Calculated properties

Crystal  Symmetry  Theory  Calculated Eg (with SOC) [eV]
LiScPtAl  F-43m, no. 216  DFT (r2SCAN)  0.00